{"formula": "MgBeHg4S6", "sg": "Cm, no. 8", "xc": "HSE", "theoretical band gap [eV]": 1.69}
{"formula": "Ti3Ir2Pd", "sg": "P4/mmm, no. 123", "xc": "GGA-PBEsol", "volume [Å³ per atom]": 14.8}
{"formula": "Mg2LaNi9", "sg": "R-3m, no. 166", "case": "neutral vacant Mg site, 36-atom simulation cell, with respect to the elemental phases", "xc": "r²SCAN", "formation energy [eV]": 2.51}
{"formula": "Hf4AuS8", "sg": "I-4m2", "case": "neutral Au interstitial, 26-atom cell, from the pure elements", "xc": "r2SCAN+rVV10", "remark": "doubtful: it includes the strain energy of another functional's geometry", "formation energy [eV]": 1.25}
{"formula": "InB3N4", "sg": "P3m1, no. 156", "case": "neutral vacant N site (site 1 of 4), 32 atoms per supercell", "xc": "r²SCAN", "mean outward shift of the defect site's first shell of neighbours [Å]": 0.424, "largest shift of a host atom [Å]": 0.424}
{"formula": "hexagonal Y2O3(10-11) surface", "sg": "P-3m1, no. 164", "case": "film thickness 5.5 Å", "xc": "HSE", "surface energy [J/m²]": 1.60, "expt.": "Y2O3 (cubic, Ia-3): mean surface energy = 1.66 J/m² (surface enthalpy)"}
{"formula": "Sr2MgIn3Al4", "sg": "P-4m2, no. 115", "case": "Cd-for-Al substitution (site 1 of 3), on 1 of 16 sublattice sites", "xc": "r²SCAN", "lattice constant a [Å]": 4.602, "lattice constant c [Å]": 11.89, "mean distance from the doped site to its 4 nearest neighbours [Å]": 2.860, "change in volume per atom [%]": 0.547}
{"formula": "ordered Ba0.75Sr0.25", "sg": "Cmcm, no. 63", "xc": "HSE12s", "theoretical band gap [eV]": 0.00}
{"formula": "MnPd4Zn3", "sg": "Pmmm, no. 47", "xc": "HSE", "density of states within about 0.4 eV of the Fermi level [states/eV per atom]": 0.196, "spin polarisation near the Fermi level [%]": -7.90, "shear modulus (Hill average) [GPa]": 60.31, "Young's modulus (Hill average) [GPa]": 158.0, "largest spin moment on one atom [μB]": 4.478, "Poisson's ratio (Hill average)": 0.310}
{"formula": "ordered Mg0.5Hg0.25Zn0.25Se", "sg": "I-42m, no. 121", "xc": "WC", "bulk modulus [GPa]": 54}
{"formula": "MnSn(10-10) surface", "sg": "P6/mmm, no. 191", "case": "film thickness 12.3 Å", "xc": "HISS", "magnetic moment [μB per atom]": 2.01}
{"formula": "anticotunnite Mg2Si", "case": "Sn-for-Si substitution, on 1 of 16 sublattice sites", "xc": "MACE-MPA-0 (machine-learned potential)", "substitution energy [eV]": -0.19}